Calculated properties

B20 FeGe(110) surface in P2_13, Ge termination above Ge and Fe by r²SCAN -> tensile surface stress averaged over directions 2.4 N/m
La5Ti5O17(010) surface in Pnnm, O termination above LaO by r²SCAN -> tensile surface stress averaged over directions 1.2 N/m
CaSc2S3(0001) surface in P-3m1, half a layer of Ca termination above S by r²SCAN -> tensile surface stress averaged over directions 1.3 N/m
La2AuSn2(001) surface in C2/m, Sn termination above Au by r²SCAN -> tensile surface stress averaged over directions 1.5 N/m